HSE06 hybrid DFT gives BeZn₄S₃Te₂ [#160] (+2% equibiaxial strain in (101̄0), other strain components zero) a lowest q = 0 optical phonon frequency ν_opt (minus sign if imaginary) of 36.92 cm^-1.